Calculated properties

- monoclinic Sc$_5$N$_4$ (No. 12): r2SCAN mean surface energy of the equilibrium morphology 1.35 J/m2, Wulff area fraction of the main facet family 67 %, equilibrium crystal shape (ECS) flatness 1.001, elongation of the equilibrium crystal habit 1.01, sphericity (Wulff construction) 0.81, E$_f$ of a 5 nm nanoparticle -1.786 eV/atom
- trigonal Bi$_2$Se (No. 164): rev-vdW-DF2 mass density 8.65 g/cc, energy above the convex hull of competing phases 4 meV atom⁻¹, DOS at the Fermi level 0.08 per eV per atom
- Sr3PdAs2 (Pnma), interstitial Si: the study of a defect (r2SCAN+rVV10, against HSE06's band edges) formation energy of the defect with the Fermi level at mid-gap, under growth conditions that favour it 2.75 eV, midgap interstitial formation energy E$_{form}$ relative to the elemental phase 1.20 eV
- orthorhombic BeV$_{20}$Si$_4$C$_7$ (No. 35): r2SCAN enthalpy of formation -0.6 eV/atom
- monoclinic MnMgBi$_2$O$_6$ (No. 14): r2SCAN net spin moment 0.0 μ_B/atom
- triclinic ordered CuIn$_{0.5}$Al$_{0.5}$Se$_{1.5}$S$_{0.5}$ (No. 1), (10$\bar{1}$) slab: r2SCAN γ$_{surf}$ 0.5 J/m2
- monoclinic VZn$_7$Hg$_8$O$_{16}$ (No. 12): r2SCANh largest atomic magnetic moment 1.55 μB, saturation magnetic polarisation J$_s$ 0.05 T
- monoclinic Bi$_4$O$_9$B$_2$ (No. 14): r2SCAN+rVV10 net spin moment 0.0 μ_B/atom
- cubic BiAuY (No. 216): r2SCAN enthalpy of formation -0.7 eV/atom
- orthorhombic SrNaSb (No. 62): r2SCAN cell volume per atom 32 Å³ per atom
- orthorhombic Fe$_5$Mn$_5$Si$_6$ (No. 38), (011) slab: r2SCAN γ$_{surf}$ 2.0 J/m2
- Ca7CdHf12O32 (Cm): r2SCAN net spin moment 0.0 μ_B/atom
- CuBe2 (Fd-3m), (111) surface: r2SCAN γ$_{surf}$ 2.5 J/m2
- tetragonal In$_2$Se$_2$S (No. 109), Al$_\text{i}$: r2SCAN+rVV10 (remark: may include the filling of a band, with the framework broken) binding energy of a single interstitial Al atom 0.14 eV
- rhombohedral IrY$_6$O$_{12}$ (No. 148): r2SCAN (on a learned potential's structures, which DFT didn't relax again where its forces were small, with any size correction from that potential's own relaxations) V_O hopping barrier E$_{mig}$ for the easiest percolating pathway 0.92 eV
- monoclinic Al$_3$LaO$_6$ (No. 15): HSE06 cell volume per atom 13 Å³ per atom
- Cu2MgO4 (I41/amd), (001) surface: r2SCAN+U+rVV10 γ$_{surf}$ 1.0 J/m2
- cubic SnZrBa$_2$O$_6$ (No. 225), (210) slab: r2SCAN γ$_{surf}$ 1.5 J/m2
- orthorhombic Cu$_2$Lu$_2$O$_5$ (No. 33): HSE06 theoretical band gap 3.6 eV
- Sr8Pd23AuO32 (I-4m2), (101) surface: r2SCAN γ$_{surf}$ 1.6 J/m2
- monoclinic Cd$_3$Ag$_2$ (No. 12): r2SCAN mass density 9.60 g/cc, energy above the convex hull of competing phases 20 meV atom⁻¹, E$_{coh}$ per atom 1.83 eV/atom, DOS at the Fermi level 0.23 per eV per atom
- cubic BeO (No. 223): DD-RSH-CAM theoretical DD-RSH-CAM minimum direct gap minus fundamental gap 0.00 eV
- monoclinic GaZnAgS$_3$ (No. 8), (20$\bar{1}$) slab: r2SCAN γ$_{surf}$ 0.5 J/m2
- orthorhombic MnPO$_4$ (No. 62): r2SCAN+U enthalpy of formation -2.3 eV/atom